First-principles data

Q: What does HSE06 give for ZnCd3O2S2 (space group C2)?
A: The formation energy is -0.95 eV/atom.

Task: estimate the r2SCAN result for In<sub>3</sub>Sn (space group Pm-3m).
Answer: formation energy 0.06 eV/atom

Q: What does HSE06 give for BaS<sub>3</sub>Ti (space group P4mm)?
A: The formation energy is -1.81 eV/atom.

Task: estimate the PBEsol result for Sr2Au2NiO2Se2 (space group I4/mmm).
Answer: formation energy -1.19 eV/atom

Task: estimate the r2SCAN result for HgSe<sub>3</sub>Zn<sub>2</sub> (space group I2<sub>1</sub>2<sub>1</sub>2<sub>1</sub>).
Answer: formation energy -0.49 eV/atom

Task: estimate the PBEsol result for Pd<sub>2</sub>TaTi (space group P4mm).
Answer: formation energy -0.48 eV/atom

Q: What does LDA give for AlCoIrNi (space group Pmmm) (remark: doubtful: it includes the strain energy of another functional's geometry)?
A: The formation energy is -0.35 eV/atom.

Task: estimate the r²SCAN+SOC result for SiTa (space group I4<sub>1</sub>md) (remark: doubtful: it includes the strain energy of another functional's geometry).
Answer: formation energy -0.12 eV/atom